With r2SCAN, we obtain for helium in an interstitial position in TaN [P-62m, No. 189] (most favorable position, He surrounded by 4 Ta and 6 N atoms) a ħω_min of the three He normal modes (frozen host) of 47 meV, an intermediate ħω of the three localized He modes in a rigid host lattice of 67 meV and a vibrational quantum hν of He in a rigid host (stiffest of three modes) of 69 meV.

With r2SCAN, we obtain for helium in an interstitial position in NbAl$_3$ [I4/mmm, No. 139] (lowest-energy site, He coordinated by 5 Al) a ħω_min of the three He normal modes (frozen host) of 69 meV, an intermediate ħω of the three localized He modes in a rigid host lattice of 69 meV and a vibrational quantum hν of He in a rigid host (stiffest of three modes) of 82 meV.